{"compound": "TiNiTeO6", "space_group": "P42nm", "method": "r2SCAN+U", "density ρ [g/cm³]": 5.67, "E_compound − E_competing phases [meV/atom]": -28}
{"compound": "Y3LaSe4", "space_group": "P63/mmc", "method": "r2SCAN+rVV10", "density ρ [g/cm³]": 6.04, "E_compound − E_competing phases [meV/atom]": 8, "E_coh per atom [eV per atom]": 5.59, "Fermi-level density of states [per eV per atom]": 0.49}
{"compound": "Tl5CdY6", "space_group": "Cmmm", "method": "r2SCAN meta-GGA", "density ρ [g/cm³]": 8.61, "E_compound − E_competing phases [meV/atom]": 23, "E_coh per atom [eV per atom]": 3.48, "Fermi-level density of states [per eV per atom]": 0.60}
{"compound": "Ga2MgSe2S2", "space_group": "R-3m", "method": "r2SCAN+rVV10", "density ρ [g/cm³]": 4.07, "E_compound − E_competing phases [meV/atom]": -12, "E_coh per atom [eV per atom]": 3.82}
{"compound": "CuSc3O", "space_group": "Cmcm", "method": "r2SCAN meta-GGA", "density ρ [g/cm³]": 4.44, "E_compound − E_competing phases [meV/atom]": 60, "E_coh per atom [eV per atom]": 5.18, "Fermi-level density of states [per eV per atom]": 0.93}
{"compound": "TaBi6O12", "space_group": "R-3", "method": "r2SCAN+rVV10", "density ρ [g/cm³]": 9.44, "E_compound − E_competing phases [meV/atom]": 48, "E_coh per atom [eV per atom]": 4.68, "Fermi-level density of states [per eV per atom]": 0.51}
{"compound": "Ca2PI", "space_group": "R-3m", "method": "r2SCAN meta-GGA", "density ρ [g/cm³]": 3.33, "E_compound − E_competing phases [meV/atom]": -61, "E_coh per atom [eV per atom]": 3.85}
{"compound": "RbCs2Te3", "space_group": "C2/m", "method": "HSEsol", "density ρ [g/cm³]": 4.29, "E_compound − E_competing phases [meV/atom]": 43}
{"compound": "ZnBa2Si3", "space_group": "Fmmm", "method": "r2SCAN meta-GGA", "density ρ [g/cm³]": 4.55, "E_compound − E_competing phases [meV/atom]": -17, "E_coh per atom [eV per atom]": 3.76, "Fermi-level density of states [per eV per atom]": 0.49}
{"compound": "NOBr", "space_group": "Pnma", "method": "optB86b-vdW", "density ρ [g/cm³]": 2.96, "E_compound − E_competing phases [meV/atom]": 166}
{"compound": "CaTe3O8", "space_group": "P42/m", "method": "r2SCAN+rVV10", "density ρ [g/cm³]": 6.04, "E_compound − E_competing phases [meV/atom]": 14, "E_coh per atom [eV per atom]": 4.30, "expt.": "CaTe3O8 (carlfriesite, C2/c): density = 5.699 g/cm³ (calculated from cell, X-ray)"}
{"compound": "Sc4Bi3Te", "space_group": "Pmm2", "method": "r2SCAN+rVV10", "density ρ [g/cm³]": 7.23, "E_compound − E_competing phases [meV/atom]": -6, "E_coh per atom [eV per atom]": 4.38, "Fermi-level density of states [per eV per atom]": 0.41}
{"compound": "RbC3O3", "space_group": "C2/m", "method": "r2SCAN+rVV10", "density ρ [g/cm³]": 3.02, "E_compound − E_competing phases [meV/atom]": 263, "E_coh per atom [eV per atom]": 5.68}
{"compound": "ZrPt", "space_group": "Cmcm", "method": "optB86b-vdW", "density ρ [g/cm³]": 12.51, "E_compound − E_competing phases [meV/atom]": -116, "Fermi-level density of states [per eV per atom]": 0.40}
{"compound": "Zn3O9S2", "space_group": "P21/m", "method": "r2SCAN meta-GGA", "density ρ [g/cm³]": 3.89, "E_compound − E_competing phases [meV/atom]": 5, "E_coh per atom [eV per atom]": 4.10}
{"compound": "BaB2S4", "space_group": "Cc", "method": "r2SCAN+rVV10", "density ρ [g/cm³]": 3.25, "E_compound − E_competing phases [meV/atom]": -21, "E_coh per atom [eV per atom]": 5.04}